gallium(III) oxide, thin film exposing the (100) face, ca. 12 Å thick by hybrid DFT (HSE06) -> E$_{vac}$ − E$_{VBM}$ 8.25 eV
(11$\bar{2}$0)-oriented trigonal Mg$_2$ZnS$_3$ surface (No. 164), 3.6-Å-thick slab by DFT (PBEsol) -> E$_{vac}$ − E$_{VBM}$ 5.49 eV
YScIn2N4 (C2/m), (010) surface, 6.7 Å film by DFT (PBEsol) -> E$_{vac}$ − E$_{VBM}$ 4.08 eV
(010)-oriented orthorhombic Hg$_2$ZnTe$_3$ surface (No. 44), 6.9-Å-thick slab by DFT (PBE) -> E$_{vac}$ − E$_{VBM}$ 5.05 eV
CsCNS, thin film exposing the (100) face, thickness of about 8 Å, with substitution of the outermost S by O by DFT (PBE) -> E$_{vac}$ − E$_{VBM}$ 5.27 eV
(11$\bar{2}$0)-oriented rhombohedral GaAlSb$_2$ surface (No. 160), 8.7-Å-thick slab by SCAN -> E$_{vac}$ − E$_{VBM}$ 4.85 eV
(11$\bar{2}$0)-oriented trigonal CdZn$_2$Se$_3$ surface (No. 156), 4.0-Å-thick slab by HSE06@PBE -> E$_{vac}$ − E$_{VBM}$ 6.36 eV
(11$\bar{2}$0)-oriented rhombohedral Tl$_2$ClBr surface (No. 166), 9.1-Å-thick slab by DFT (PBEsol) -> E$_{vac}$ − E$_{VBM}$ 5.50 eV
β-Si3N4 (P63/m), (0001) surface, 4.4 Å film by HSE06@PBE -> E$_{vac}$ − E$_{VBM}$ 6.77 eV
rhombohedral BiSbSeTe$_2$ (No. 160), two-dimensional crystal, 3 monolayers by PBE+D4 (remark: doubtful) -> E$_{vac}$ − E$_{VBM}$ 4.92 eV
(010)-oriented monoclinic GeSi$_2$N$_4$ surface (No. 11), 7.4-Å-thick slab by DFT (PBEsol) -> E$_{vac}$ − E$_{VBM}$ 5.89 eV
(010)-oriented orthorhombic Cd$_2$ZnSTe$_2$ surface (No. 44), 8.6-Å-thick slab by PBE0@PBE -> E$_{vac}$ − E$_{VBM}$ 5.93 eV
aluminum arsenide, thin film exposing the (110) face, thickness of about 10 Å, with substitution of the outermost As by P by DFT (PBE) -> E$_{vac}$ − E$_{VBM}$ 5.42 eV
potassium fluoride, thin film exposing the (001) face, ca. 14 Å thick by HSE06@PBE -> E$_{vac}$ − E$_{VBM}$ 7.79 eV
(001)-oriented beta-TaNO surface (No. 14), 7.7-Å-thick slab by DFT (PBE) -> E$_{vac}$ − E$_{VBM}$ 6.85 eV
(100)-oriented orthorhombic InAl$_2$P$_2$As surface (No. 44), 6.0-Å-thick slab by DFT (PBEsol) -> E$_{vac}$ − E$_{VBM}$ 5.41 eV
Mg$_4$ZnO$_5$, thin film exposing the (100) face, slab thickness ca. 9 Å, Miller indices {211} in the underlying cubic lattice, Sn substitution at the outermost Mg positions by hybrid DFT (HSE06) -> E$_{vac}$ − E$_{VBM}$ 6.23 eV
In2WO6 (P42/mnm), (001) surface, 4.8 Å film by DFT (PBE) -> E$_{vac}$ − E$_{VBM}$ 5.19 eV
boron nitride, two-dimensional crystal by WC -> E$_{vac}$ − E$_{VBM}$ 5.89 eV
(001)-oriented monoclinic sodium antimonite surface (No. 15), 6.6-Å-thick slab by TPSS -> E$_{vac}$ − E$_{VBM}$ 4.73 eV
WMoS$_4$, two-dimensional crystal by DFT (PBE) -> E$_{vac}$ − E$_{VBM}$ 5.80 eV
CdI2-type platinum(IV) oxide, two-dimensional crystal, 2 monolayers by vdW-DF-C09 -> E$_{vac}$ − E$_{VBM}$ 7.20 eV
(100)-oriented rutile stannic oxide surface (No. 136), 4.8-Å-thick slab by DFT (PBEsol) -> E$_{vac}$ − E$_{VBM}$ 8.07 eV; vs measured: SnO2 (P42/mnm): ionisation energy = 8.6 eV
(010)-oriented monoclinic Y$_2$GaAlN$_4$ surface (No. 8), 3.5-Å-thick slab by DFT (r2SCAN) -> E$_{vac}$ − E$_{VBM}$ 3.84 eV
In5NP2As2 (R3m), (11-20) surface, 4.2 Å film by RPBE -> E$_{vac}$ − E$_{VBM}$ 5.06 eV
güggenite (MgCu$_2$O$_3$), (100)-oriented surface, 4.0-Å-thick slab by DFT (PBEsol) -> E$_{vac}$ − E$_{VBM}$ 5.29 eV
(001)-oriented monoclinic LaAsO$_3$ surface (No. 11), 6.1-Å-thick slab by BLYP -> E$_{vac}$ − E$_{VBM}$ 4.69 eV
lead(II) telluride, thin film exposing the (010) face, thickness of about 8 Å, with substitution of the outermost Te by Se by rSCAN -> E$_{vac}$ − E$_{VBM}$ 5.10 eV
4H-CdI2 (P63mc), sheet, 2 layers by r2SCAN+D3(BJ) -> E$_{vac}$ − E$_{VBM}$ 6.62 eV
rhombohedral SnBiSbTe$_4$ (No. 160), two-dimensional crystal, 1-layer by DFT (LDA) -> E$_{vac}$ − E$_{VBM}$ 5.26 eV
HfZrSe4 (C2/m), sheet, 1 layer by hybrid DFT (HSE06) -> E$_{vac}$ − E$_{VBM}$ 5.99 eV
(10$\bar{1}$0)-oriented trigonal LiSbTe$_2$ surface (No. 164), 11.1-Å-thick slab by hybrid DFT (HSE06) -> E$_{vac}$ − E$_{VBM}$ 5.24 eV